Computed values

r2SCAN+rVV10 run on PdSeS [P212121] finished: exfoliation energy (E_exf) = 26.4 meV/Å², energy cost per atom of exfoliating a layer = 142 meV atom⁻¹, IE (monolayer) = 5.69 eV, electron affinity E_EA of the free-standing monolayer = 4.13 eV